compound, case, functional, remark, IP − IP_bare (each from the bulk valence band edge and averaged over both faces) [eV]
"freestanding Hf₀.₅Zr₀.₅O₂ membrane with (100) faces and 8 cation layers, derived from the tetragonal P42/nmc polymorph", "Miller indices referred to a 3.6 × 3.6 × 5.2 Å cell, alternating Hf and Zr planes, 1 O replaced by NH per 37 Å² cell on each surface", r²SCAN+rVV10, not checked against measurements; the bare film is only metastable; it may have no barrier to the lower form; sensitive to the arrangement of H; only metastable, -0.64